Calculated properties

formula; symmetry; system; theory; remark; result
In2PAs; Pmc21, no. 26; -; r2SCAN meta-GGA; -; harmonic average of the effective mass of holes over crystal directions 0.124 m₀
CdMn2Br6; P-31m, no. 162; freestanding sheet, 2 layers; rVV10; doubtful; harmonic average of the effective mass of holes over crystal directions 1.161 m₀
Fr2HgF2Cl2; I4/mmm, no. 139; -; DFT (PBEsol); -; "harmonic average of the effective mass of holes over crystal directions 2.039 m₀; G_H 6.85 GPa; VRH Young's modulus 18.32 GPa; second-order elastic constant C11 37.07 GPa; second-order elastic constant C12 21.99 GPa"
CaCu3Si3GeO12; R-3; -; r²SCAN+rVV10; -; "harmonic average of the effective mass of holes over crystal directions 4.365 m₀; largest on-site spin moment 0.689 μB; mixing enthalpy with respect to Im-3 CaCu3Ge4O12 and Im-3 CaCu3Si4O12 5.890 meV/atom"
CaSn2Br6; C2/m, no. 12; -; rVV10; doubtful; harmonic average of the effective mass of holes over crystal directions 0.862 m₀
SrTeH2F4; P-1, no. 2; -; DFT (PBEsol); doubtful; harmonic average of the effective mass of holes over crystal directions 0.522 m₀
Ga4BNP4; Cm, no. 8; -; WC; -; harmonic average of the effective mass of holes over crystal directions 0.231 m₀
kermesite (antimony oxysulfide); -; freestanding sheet, 2 layers; rev-vdW-DF2; -; harmonic average of the effective mass of holes over crystal directions 1.877 m₀
CsCdTlCl6; P312; -; HSE06 hybrid DFT; doubtful; harmonic average of the effective mass of holes over crystal directions 3.764 m₀
B3AlNAs2P; Amm2, no. 38; -; HSE06 hybrid DFT; -; "harmonic average of the effective mass of holes over crystal directions 0.262 m₀; mixing enthalpy with respect to Amm2 B3AlNP3 and Amm2 B3AlNAs3 35.80 meV/atom"
Hg4Mg8Te7SSe4; P3m1, no. 156; -; AM05; -; harmonic average of the effective mass of holes over crystal directions 0.211 m₀
Ca2Sc3InO8; Cm, no. 8; -; r2SCAN meta-GGA; doubtful; harmonic average of the effective mass of holes over crystal directions 1.475 m₀
Cu2NbVO6; R3; -; AM05; doubtful; harmonic average of the effective mass of holes over crystal directions 2.966 m₀
Cs4Co2SeS3F2; Cm, no. 8; -; HSE06 hybrid DFT; doubtful; harmonic average of the effective mass of holes over crystal directions 1.450 m₀
Al4SnSiTe2; I-4, no. 82; -; TASK; -; harmonic average of the effective mass of holes over crystal directions 0.283 m₀
SrCaMgAsSb; Cmc21, no. 36; -; r2SCAN meta-GGA; -; harmonic average of the effective mass of holes over crystal directions 0.725 m₀